We ran LAK on niobium substituting for hafnium (site 2 of 2) in ordered Hf₀.₇₅Zr₀.₂₅O₂ (space group Amm2) (1 out of 6) and found that its total spin magnetic moment of the cell is 1 Bohr magnetons and its largest single-site spin moment (m_max) is 0.781 Bohr magnetons.
When antimony substituting for tin in 2H-tin(IV) sulfide (space group P-3m1) (-2.4% biaxial strain in the (0001) plane, 1/9 doping) is calculated with LDA (remark: doubtful), the total spin magnetic moment of the cell is 0.004 Bohr magnetons and the largest single-site spin moment (m_max) is 0.000 Bohr magnetons.
We ran r²SCAN on the neutral iodine self-interstitial in cesium iodate (CsIO₃) (space group R3m) (35-atom supercell) and found that its total spin magnetic moment of the cell is 1 Bohr magnetons and its largest single-site spin moment (m_max) is 0.352 Bohr magnetons.
We ran PBE on copper substituting for zinc in zinc silicate-II (1 out of 8) and found that its total spin magnetic moment of the cell is 0.999 Bohr magnetons and its largest single-site spin moment (m_max) is 0.618 Bohr magnetons.
When nitrogen substituting for oxygen (site 1 of 8) in ordered Hf₀.₂₅Ti₀.₇₅O₂ (space group Cm) (1 out of 24) is calculated with PBEsol, the total spin magnetic moment of the cell is 1 Bohr magnetons and the largest single-site spin moment (m_max) is 0.457 Bohr magnetons.
We ran PBEsol on a neutral S-on-Cd antisite in CdHgSTe (space group P3m1) (36-atom cell) (remark: doubtful: the moment doesn't fit the electron count, so bands are partly filled on this k-mesh) and found that its total spin magnetic moment of the cell is 1.675 Bohr magnetons and its largest single-site spin moment (m_max) is 0.338 Bohr magnetons.
When As substituting for S in rock-salt MgS (space group Fm-3m) (1 in 27) is calculated with MS2, the total spin magnetic moment of the cell is 1 Bohr magnetons and the largest single-site spin moment (m_max) is 0.285 Bohr magnetons.
When nitrogen substituting for oxygen in a sheet of thallous oxide (Tl₂O) (1 out of 12) is calculated with r²SCAN, the total spin magnetic moment of the cell is 1 Bohr magnetons and the largest single-site spin moment (m_max) is 0.639 Bohr magnetons.
We ran PBEsol+D3(BJ) on indium substituting for magnesium in Bi₂Mg₂Ba (space group P-3m1) (+1.5% equibiaxial strain parallel to (0001), In doping level 16.7%) (remark: doubtful) and found that its total spin magnetic moment of the cell is 0.160 Bohr magnetons and its largest single-site spin moment (m_max) is 0.024 Bohr magnetons.
We ran PBEsol on chlorine substituting for sulfur in a sheet of germanium monosulfide (GeS) (1 out of 16) (remark: doubtful) and found that its total spin magnetic moment of the cell is 0.496 Bohr magnetons and its largest single-site spin moment (m_max) is 0.054 Bohr magnetons.
We ran PBE+D3(BJ) on Zn substituting for In (site 2 of 4) in In4Se3S (space group P3m1) (1 in 16) (remark: doubtful) and found that its total spin magnetic moment of the cell is 0.177 Bohr magnetons and its largest single-site spin moment (m_max) is 0.013 Bohr magnetons.
We ran r²SCAN on a neutral N interstitial in GaAl2N3 (space group P-3m1) (24-atom cell) and found that its total spin magnetic moment of the cell is 1 Bohr magnetons and its largest single-site spin moment (m_max) is 0.223 Bohr magnetons.
When a neutral chlorine vacancy in FeAsCl (space group Pmn2₁) (24-atom supercell) is calculated with PBEsol (remark: doubtful: the moment doesn't fit the electron count, so bands are partly filled on this k-mesh), the total spin magnetic moment of the cell is 0.778 Bohr magnetons and the largest single-site spin moment (m_max) is 0.453 Bohr magnetons.
We ran r²SCAN on vanadium substituting for chromium in a sheet of GeCrTe₃ (25% V doping) and found that its total spin magnetic moment of the cell is 11 Bohr magnetons and its largest single-site spin moment (m_max) is 3.344 Bohr magnetons.
We ran optB86b-vdW on nitrogen substituting for oxygen (2-fold site) in auric oxide (Au₂O₃) (space group Fdd2) (1 out of 18) and found that its total spin magnetic moment of the cell is 1 Bohr magnetons and its largest single-site spin moment (m_max) is 0.576 Bohr magnetons.
When phosphorus substituting for oxygen (site 3 of 3) in Ruddlesden–Popper Zr₂Ba₃O₇ (1 out of 14) is calculated with vdW-DF2 (remark: doubtful), the total spin magnetic moment of the cell is 0.333 Bohr magnetons and the largest single-site spin moment (m_max) is 0.224 Bohr magnetons.